Computed values

Re (space group P63/mmc, hexagonal), vacancy-mediated palladium diffusion, on Re's site, paired with a vacancy of Re; r2SCAN meta-GGA (remark: this method missed its lab check on differences between solutes); activation energy of diffusion with equilibrium vacancies: 5.04 eV; activation energy of diffusion at a fixed vacancy concentration: 1.79 eV
NiSi2 (space group Fm-3m, cubic), vacancy-mediated copper diffusion, on Ni's site, paired with a vacancy of Ni, rich limits set by the pure elements or spontaneous vacancies, ignoring other compounds; RPBE on r2SCAN geometries (remark: the same calculation in r2SCAN missed its lab check; an upper bound; diffusion in real samples may be far faster); activation energy of diffusion with equilibrium vacancies (Ni-rich): 5.03 eV; activation energy of diffusion with equilibrium vacancies (Si-rich): 4.09 eV
Ru2Al3 (space group I4/mmm), Na migration by the vacancy mechanism, on Ru's site, paired with a vacancy of Ru, rich limits set by the pure elements or spontaneous vacancies, ignoring other compounds; PBEsol on r2SCAN geometries (remark: the same calculation in r2SCAN missed its lab check; an upper bound; diffusion in real samples may be far faster); activation energy of diffusion with equilibrium vacancies (Ru-rich): 5.05 eV; activation energy of diffusion with equilibrium vacancies (Al-rich): 3.37 eV
TiSi2 (space group Fddd, orthorhombic), vacancy-mediated antimony diffusion, on Si's site, paired with a vacancy of Si, axes a < b < c, rich limits set by the pure elements or spontaneous vacancies, ignoring other compounds; RPBE on r2SCAN geometries (remark: the same calculation in r2SCAN missed its lab check; diffusion in real samples may be far faster); activation energy of diffusion with equilibrium vacancies (Ti-rich): 2.01 eV; activation energy of diffusion with equilibrium vacancies (Si-rich): 2.78 eV
Ta2C (space group P-3m1, trigonal), vacancy-mediated beryllium diffusion, on Ta's site, paired with a vacancy of Ta, rich limits set by the pure elements or spontaneous vacancies, ignoring other compounds; PBEsol on r2SCAN geometries (remark: the same calculation in r2SCAN missed its lab check; diffusion in real samples may be far faster); activation energy of diffusion with equilibrium vacancies (Ta-rich): 8.03 eV; activation energy of diffusion with equilibrium vacancies (C-rich): 7.03 eV
Mo3Si (space group Pm-3n, cubic), vacancy-mediated lanthanum diffusion, on Mo's site, paired with a vacancy of Mo, rich limits set by the pure elements or spontaneous vacancies, ignoring other compounds; r2SCAN meta-GGA (remark: this method missed its lab check; diffusion in real samples may be far faster); activation energy of diffusion with equilibrium vacancies (Mo-rich): 4.05 eV; activation energy of diffusion with equilibrium vacancies (Si-rich): 3.60 eV
HfN (space group Fm-3m), Zr migration by the vacancy mechanism, on Hf's site, paired with a vacancy of Hf, rich limits set by the pure elements or spontaneous vacancies, ignoring other compounds; RPBE on r2SCAN geometries (remark: the same calculation in r2SCAN missed its lab check; diffusion in real samples may be far faster); activation energy of diffusion with equilibrium vacancies (Hf-rich): 5.20 eV; activation energy of diffusion with equilibrium vacancies (N-rich): 4.44 eV
TaN (space group P-62m, hexagonal), vacancy-mediated scandium diffusion, on Ta's site, paired with a vacancy of Ta, rich limits set by the pure elements or spontaneous vacancies, ignoring other compounds; r2SCAN meta-GGA (remark: this method missed its lab check; may not be converged with the cell's size; diffusion in real samples may be far faster); activation energy of diffusion with equilibrium vacancies (Ta-rich): 7.03 eV; activation energy of diffusion with equilibrium vacancies (N-rich): 4.33 eV
ZrC (space group Fm-3m, cubic), vacancy-mediated chromium diffusion, on Zr's site, paired with a vacancy of Zr, rich limits set by the pure elements or spontaneous vacancies, ignoring other compounds; RPBE on r2SCAN geometries (remark: the same calculation in r2SCAN missed its lab check; a lower path may be missing; diffusion in real samples may be far faster); activation energy of diffusion with equilibrium vacancies (Zr-rich): 9.91 eV; activation energy of diffusion with equilibrium vacancies (C-rich): 9.03 eV
Nb2N (space group P-31m, trigonal), vacancy-mediated sodium diffusion, on Nb's site, paired with a vacancy of Nb, rich limits set by the pure elements or spontaneous vacancies, ignoring other compounds; RPBE on r2SCAN geometries (remark: the same calculation in r2SCAN missed its lab check; diffusion in real samples may be far faster); activation energy of diffusion with equilibrium vacancies (Nb-rich): 5.77 eV; activation energy of diffusion with equilibrium vacancies (N-rich): 4.55 eV
Mo3Al (space group Pm-3n, cubic), vacancy-mediated manganese diffusion, on Mo's site, paired with a vacancy of Mo, rich limits set by the pure elements or spontaneous vacancies, ignoring other compounds; RPBE on r2SCAN geometries (remark: the same calculation in r2SCAN missed its lab check; an upper bound; diffusion in real samples may be far faster); activation energy of diffusion with equilibrium vacancies (Mo-rich): 5.83 eV; activation energy of diffusion with equilibrium vacancies (Al-rich): 5.53 eV
ScAl (space group Pm-3m), Ta migration by the vacancy mechanism, on Sc's site, paired with a vacancy of Sc, rich limits set by the pure elements or spontaneous vacancies, ignoring other compounds; PBEsol on r2SCAN geometries (remark: the same calculation in r2SCAN missed its lab check; diffusion in real samples may be far faster); activation energy of diffusion with equilibrium vacancies (Sc-rich): 2.91 eV; activation energy of diffusion with equilibrium vacancies (Al-rich): 1.98 eV